First-principles data

formula	system	theory	remark	result
bare AlN(10-10) surface	surface Al atom (bonded to 3 N, and to C of the adsorbate; 0.1 Å above the adsorbate-free surface's top heavy atom) beside reacted AlMe2(OiPr) (split into C4H10AlO (on Al and N) and CH3 (on Al)), adsorbate coverage of 0.59 per nm²	r²SCAN ΔSCF on r²SCAN+rVV10 geometries	its lab check passed, but had no case like this; its calibration, in a metal, may not carry over; other products may be lower	E<sub>B</sub>(Al 2p3/2) (adsorbate-free surface E<sub>vac</sub> = 0, calibrated to one experimental line) 77.47 eV
adsorbate-free Al(111)	surface Al atom (bonded to 6 Al, and to N of the adsorbate; 1.3 Å below the adsorbate-free surface's top heavy atom; one of 2 alike) beside reacted NF3 (split into N (on Al) and 3 × F (on Al)), adsorbate coverage of 0.91 per nm²	PBEsol ΔSCF on r²SCAN+rVV10 geometries	its lab check passed, but had no case like this; other products may be lower	BE(Al 2p3/2) relative to the Fermi edge with single-line experimental calibration 72.90 eV; E<sub>B</sub>(Al 2p3/2) − E<sub>B</sub>(substrate Al 2p3/2) 0.26 eV
Al<sub>2</sub>O<sub>3</sub>(0001) (α phase, clean surface)	surface Al atom (bonded to 3 O, and to N of the adsorbate; 0.4 Å above the adsorbate-free surface's top heavy atom; Al-O 1.72 to 1.73 Å, Al-adsorbate N 1.99 Å) beside intact adsorbed Ta(NMe2)5, adsorbate coverage of 0.73 per nm²	HSE06 ΔSCF on r²SCAN+rVV10 geometries	its lab check passed, but had no case like this; partly dissociated, with a bond stretched by over 18%; its calibration, in a metal, may not carry over; at best metastable, as a reacted form is lower	E<sub>B</sub>(Al 2p3/2) (adsorbate-free surface E<sub>vac</sub> = 0, calibrated to one experimental line) 77.96 eV